First-principles data

clean W(110), F atom (in F3Si; bonded to Si, and to W of the surface; one of 2 alike) of reacted SiF4 (split into F3Si (on W) and F (on W)), at a coverage of 0.88/nm²
functional: r2SCAN+rVV10
remark: other products may be lower
r(F-Si): 1.66 angstrom
adsorbate–surface F–W bond length: 2.41 angstrom
height above the topmost non-hydrogen atom of the adsorbate-free surface: 2.4 angstrom

isolated neutral C–Ta diatomic system, lowest-energy state found, zero impact parameter, as a function of c.m. collision energy
functional: scalar-relativistic CCSD(T)
remark: not checked against measurements; lacks spin-orbit coupling, which matters here
closest-approach distance at 1 eV: 1.341 angstrom
closest-approach distance at 3 eV: 1.299 angstrom
closest-approach distance at 10 eV: 1.198 angstrom
closest-approach distance at 30 eV: 1.046 angstrom
closest-approach distance at 100 eV: 0.835 angstrom

a-InGaZnO (In:Ga:Zn = 3:2:1), O atom (bonded to 2 In, 1 Ga and 1 Zn; 2.54 Å from the defect) at an O vacancy (charge 0; the missing O was bonded to 3 In and 1 Ga; nearest metals In at 1.4 Å, Ga at 2.1 Å, In at 2.3 Å, In at 2.6 Å and Zn at 3.3 Å)
functional: DFT (r2SCAN)
remark: such values missed their lab check; a learned potential made the glass; it may ionize in a larger cell
NQCC C_Q for ¹⁷O: 4.56 MHz
quadrupole asymmetry parameter η: 0.38

reaction (1/2) In2I6(cr) → InI3(g), hypothetical molecular crystal isostructural with its gallium counterpart, space group P21/c, 2 formula units per primitive cell
functional: PBE0-D4//rev-vdW-DF2
remark: the same calculation in rev-vdW-DF2 missed its lab check on differences between like compounds; the real compound may be bridged, and far less volatile
E_sub (no ZPE or thermal corrections): 131.7 kJ/mol
subl. enthalpy (298 K): 126.8 kJ/mol

dissociation of adsorbed SiClI2 into SiClI* and I* on Si-terminated NiSi2(111)
functional: harmonic transition-state theory on optB88-vdW//rev-vdW-DF2
remark: the same calculation in rev-vdW-DF2 missed its lab check on barriers
200 °C forward rate constant, log10(k/s⁻¹): 7.6
300 °C forward rate constant, log10(k/s⁻¹): 8.5
400 °C forward rate constant, log10(k/s⁻¹): 9.2
log₁₀(k_−1/s⁻¹), reverse step, per site with θ = 1 for each reacting adsorbate, T = 300 °C: 7.6

gaseous Sn(CF3), name: (trifluoromethyl)tin
functional: ωB97M-V without VV10//ωB97X-D3(BJ)
electric dipole moment: 3.06 D

clean Ru(0001), C atom (bonded to H, 2 C and Ru, and to Ru of the surface; one of 2 alike) of intact adsorbed RuCp2, at a coverage of 0.99/nm²
functional: r2SCAN on r2SCAN+rVV10 geometries
remark: partly dissociated, with a bond stretched by over 18%; at best metastable, as a reacted form is lower
atoms-in-molecules (AIM) charge on C in the ground state: -0.22 e
Bader charge on C in the core-hole state, including the charge of the hole: -1.12 e
adsorbate Bader electron gain in the core-hole state (overstates charge transfer): 0.90

alpha-Al2O3 [R-3c], interstitial Cu, charge +3, spin 1, about S6 symmetry, nucleus: Cu with 6 O at 1.92 Å, part of the defect and with the most spin
functional: r2SCAN on HSE06 geometries
remark: not checked against measurements
⁶³Cu NQCC (eQV_zz/h): -0.97 MHz

wurtzite Ga0.75Sc0.25N alloyed with Gd at 16.7% of the cation sites, σ = 0, single SQS configuration, Ga28Sc12Gd8N48
functional: r2SCAN+rVV10
mean Z*⊥(N), perpendicular to c: -2.90 e
mean Z*33 of N (3 ∥ c): -3.06 e

(-111) facet of monoclinic ZrO2 hydroxylated to 4.5 bridging OH sites per nm², band of the O-H stretch of OH bonded to two Zr (5 modes per cell) at the reacting site before the step O-H* + HfCl4 → O-HfCl3* + HCl, cell area 1.3 nm²
functional: r2SCAN+rVV10
remark: such values missed their lab check in r2SCAN+rVV10
intensity-weighted harmonic frequency ΣI_iω_i/ΣI_i: 3766 cm^-1
Morse-estimated fundamental ν01: 3579 cm^-1
harmonic frequency with H replaced by D: 2741 cm^-1

HCN(ads) → CH(ads) + N(ads) on Al-terminated θ-phase CuAl2(001)
functional: harmonic transition-state theory on RPBE//rev-vdW-DF2
log₁₀(k_−1/s⁻¹), reverse step, per site with θ = 1 for each reacting adsorbate, T = 300 °C: -8.2
log10 γ at 300 °C, γ = reaction probability per gas-surface collision: -3.1

amorphous Si3N4 with 4.3 NH2 and 4.3 NH per 100 Å² of surface, reaction N-H* + SiH2I2 → N-SiH2I* + HI, 1.16 nm² supercell
functional: rev-vdW-DF2//r2SCAN+rVV10
remark: not checked against measurements; its edge-sharing tetrahedra may be unusually reactive; one patch of a glass that a learned potential made; the slab has a lower form
overall reaction energy, separated reactants to separated products: -0.25 eV